Simulation summary

## Y3Ru2Sn [P4/mmm], 99Ru Mössbauer spectrum
r²SCAN results
isomer shift against Ru metal (Ru): -0.19 mm/s
quadrupole coupling (Ru): 0.25 mm/s
field gradient Vzz (Ru): 3.18 ×10²¹ V/m²
field gradient's asymmetry (Ru): 0.00

## La3Ni3Ru [C2/m], 99Ru Mössbauer spectrum
r²SCAN results
isomer shift against Ru metal (Ru): 0.20 mm/s
quadrupole coupling (Ru): -0.09 mm/s
field gradient Vzz (Ru): -1.17 ×10²¹ V/m²
field gradient's asymmetry (Ru): 0.43

## YScMgRu [P4mm], 99Ru Mössbauer spectroscopy
r²SCAN results
isomer shift against Ru metal (Ru): -0.05 mm/s
quadrupole coupling (Ru): 0.32 mm/s
field gradient Vzz (Ru): 4.07 ×10²¹ V/m²
field gradient's asymmetry (Ru): 0.00

## ScMnRuSi2 [I-4m2], 99Ru Mössbauer spectroscopy
r²SCAN results
isomer shift against Ru metal (Ru): -0.22 mm/s
quadrupole coupling (Ru): 0.31 mm/s
field gradient Vzz (Ru): 3.96 ×10²¹ V/m²
field gradient's asymmetry (Ru): 0.00

## SrRuAl11 [C2/m], 99Ru Mössbauer spectrum
r²SCAN results
isomer shift against Ru metal (Ru): -0.42 mm/s
quadrupole coupling (Ru): 0.07 mm/s
field gradient Vzz (Ru): 0.90 ×10²¹ V/m²
field gradient's asymmetry (Ru): 0.71

## NiRuIrPt [P4mm], 99Ru Mössbauer spectrum
r²SCAN results
isomer shift against Ru metal (Ru): -0.15 mm/s
quadrupole coupling (Ru): -0.08 mm/s
field gradient Vzz (Ru): -1.03 ×10²¹ V/m²
field gradient's asymmetry (Ru): 0.00

## Nb6RuAl [Pm-3], 99Ru Mössbauer spectroscopy
r²SCAN results
isomer shift against Ru metal (Ru): 0.17 mm/s
quadrupole coupling (Ru): 0.00 mm/s

## RuPtAg [P4/nmm], 99Ru Mössbauer spectroscopy
r²SCAN results
isomer shift against Ru metal (Ru): -0.09 mm/s
quadrupole coupling (Ru): -0.04 mm/s
field gradient Vzz (Ru): -0.58 ×10²¹ V/m²
field gradient's asymmetry (Ru): 0.00

## MnGaRuO6 [P42nm], 99Ru Mössbauer spectroscopy
r²SCAN results
isomer shift against Ru metal (Ru): 0.06 mm/s
quadrupole coupling (Ru): 0.33 mm/s
field gradient Vzz (Ru): 4.20 ×10²¹ V/m²
field gradient's asymmetry (Ru): 0.14

## La2RuCu [P21/m], 99Ru Mössbauer spectroscopy
r²SCAN results
isomer shift against Ru metal (Ru): 0.13 mm/s
quadrupole coupling (Ru): -0.51 mm/s
field gradient Vzz (Ru): -6.52 ×10²¹ V/m²
field gradient's asymmetry (Ru): 0.44

## Ru2RhAl3 [P4/mmm], 99Ru Mössbauer spectrum
r²SCAN results
isomer shift against Ru metal (Ru): -0.40 mm/s
quadrupole coupling (Ru): 0.08 mm/s
field gradient Vzz (Ru): 1.03 ×10²¹ V/m²
field gradient's asymmetry (Ru): 0.00

## PrRu4As12 [Im-3], 99Ru Mössbauer spectrum
r²SCAN results
isomer shift against Ru metal (Ru): -0.38 mm/s
quadrupole coupling (Ru): 0.52 mm/s
field gradient Vzz (Ru): 6.71 ×10²¹ V/m²
field gradient's asymmetry (Ru): 0.00

## MgRu2Al10 [Cmcm], 99Ru Mössbauer spectroscopy
r²SCAN results
isomer shift against Ru metal (Ru): -0.31 mm/s
quadrupole coupling (Ru): 0.16 mm/s
field gradient Vzz (Ru): 2.09 ×10²¹ V/m²
field gradient's asymmetry (Ru): 0.65

## Ba2RuF8 [C2/m], 99Ru Mössbauer spectroscopy
r²SCAN results
isomer shift against Ru metal (Ru): -0.34 mm/s
quadrupole coupling (Ru): 1.27 mm/s
field gradient Vzz (Ru): 16.4 ×10²¹ V/m²
field gradient's asymmetry (Ru): 0.03

## CrFeRuGe [F-43m], 99Ru Mössbauer spectroscopy
r²SCAN results
isomer shift against Ru metal (Ru): -0.28 mm/s
quadrupole coupling (Ru): -0.07 mm/s
field gradient Vzz (Ru): -0.87 ×10²¹ V/m²
field gradient's asymmetry (Ru): 0.00

## RuC4O4I2 [C2/c], 99Ru Mössbauer spectroscopy
r²SCAN+rVV10 results
isomer shift against Ru metal (Ru): -0.09 mm/s
quadrupole coupling (Ru): -0.43 mm/s
field gradient Vzz (Ru): -5.60 ×10²¹ V/m²
field gradient's asymmetry (Ru): 0.31

## ScTiCoRu [F-43m], 99Ru Mössbauer spectrum
r²SCAN results
isomer shift against Ru metal (Ru): 0.14 mm/s
quadrupole coupling (Ru): -0.08 mm/s
field gradient Vzz (Ru): -1.02 ×10²¹ V/m²
field gradient's asymmetry (Ru): 0.00

## PbRuCl6 [C2/m], 99Ru Mössbauer spectrum
r²SCAN+rVV10 results
isomer shift against Ru metal (Ru): -0.39 mm/s
quadrupole coupling (Ru): 1.21 mm/s
field gradient Vzz (Ru): 15.7 ×10²¹ V/m²
field gradient's asymmetry (Ru): 0.87

## Y2RuGa6 [P-3m1], 99Ru Mössbauer spectroscopy
r²SCAN results
isomer shift against Ru metal (Ru): -0.46 mm/s
quadrupole coupling (Ru): -0.46 mm/s
field gradient Vzz (Ru): -5.96 ×10²¹ V/m²
field gradient's asymmetry (Ru): 0.00

## Hf2RuSi2 [Immm], 99Ru Mössbauer spectroscopy
r²SCAN results
isomer shift against Ru metal (Ru): -0.19 mm/s
quadrupole coupling (Ru): 0.25 mm/s
field gradient Vzz (Ru): 3.18 ×10²¹ V/m²
field gradient's asymmetry (Ru): 0.58

## Mg2RuIn [Immm], 99Ru Mössbauer spectrum
r²SCAN results
isomer shift against Ru metal (Ru): -0.66 mm/s
quadrupole coupling (Ru): -0.26 mm/s
field gradient Vzz (Ru): -3.41 ×10²¹ V/m²
field gradient's asymmetry (Ru): 0.55

## CaRu2GaP [I4mm], 99Ru Mössbauer spectroscopy
r²SCAN results
isomer shift against Ru metal (Ru): -0.42 mm/s
quadrupole coupling (Ru): 0.69 mm/s
field gradient Vzz (Ru): 8.88 ×10²¹ V/m²
field gradient's asymmetry (Ru): 0.22

## ZrRuRhIn [F-43m], 99Ru Mössbauer spectroscopy
r²SCAN results
isomer shift against Ru metal (Ru): -0.53 mm/s
quadrupole coupling (Ru): 0.00 mm/s

## MoMnRuAl [F-43m], 99Ru Mössbauer spectrum
r²SCAN results
isomer shift against Ru metal (Ru): -0.08 mm/s
quadrupole coupling (Ru): 0.09 mm/s
field gradient Vzz (Ru): 1.10 ×10²¹ V/m²
field gradient's asymmetry (Ru): 0.00

## Ba6PtRu2O12Cl2 [P-3m1], 99Ru Mössbauer spectroscopy
r²SCAN results
isomer shift against Ru metal (Ru): 0.05 mm/s
quadrupole coupling (Ru): 0.01 mm/s
field gradient Vzz (Ru): 0.105 ×10²¹ V/m²
field gradient's asymmetry (Ru): 0.99

## NiRu3Sb12 [R-3], 99Ru Mössbauer spectroscopy
r²SCAN+rVV10 results
isomer shift against Ru metal (Ru): -0.45 mm/s
quadrupole coupling (Ru): 0.26 mm/s
field gradient Vzz (Ru): 3.32 ×10²¹ V/m²
field gradient's asymmetry (Ru): 0.10

## La3RuSi2 [Pnma], 99Ru Mössbauer spectroscopy
r²SCAN results
isomer shift against Ru metal (Ru): -0.12 mm/s
quadrupole coupling (Ru): 1.31 mm/s
field gradient Vzz (Ru): 16.9 ×10²¹ V/m²
field gradient's asymmetry (Ru): 0.42

## CrCoRu [P21/m], 99Ru Mössbauer spectroscopy
r²SCAN results
isomer shift against Ru metal (Ru): 0.07 mm/s
quadrupole coupling (Ru): 0.16 mm/s
field gradient Vzz (Ru): 2.08 ×10²¹ V/m²
field gradient's asymmetry (Ru): 0.50

## La8RuRh2Pd [P2/m], 99Ru Mössbauer spectrum
r²SCAN results
isomer shift against Ru metal (Ru): 0.44 mm/s
quadrupole coupling (Ru): -0.39 mm/s
field gradient Vzz (Ru): -5.03 ×10²¹ V/m²
field gradient's asymmetry (Ru): 0.42

## RuPtGaAl [Pmmm], 99Ru Mössbauer spectrum
r²SCAN results
isomer shift against Ru metal (Ru): -0.64 mm/s
quadrupole coupling (Ru): 0.22 mm/s
field gradient Vzz (Ru): 2.84 ×10²¹ V/m²
field gradient's asymmetry (Ru): 0.07

## MoRu2Zn [P4/mmm], 99Ru Mössbauer spectroscopy
r²SCAN results
isomer shift against Ru metal (Ru): -0.21 mm/s
quadrupole coupling (Ru): -0.28 mm/s
field gradient Vzz (Ru): -3.68 ×10²¹ V/m²
field gradient's asymmetry (Ru): 0.00

## La2Ru2Ge [C2/c], 99Ru Mössbauer spectrum
r²SCAN results
isomer shift against Ru metal (Ru): -0.06 mm/s
quadrupole coupling (Ru): -0.68 mm/s
field gradient Vzz (Ru): -8.80 ×10²¹ V/m²
field gradient's asymmetry (Ru): 0.91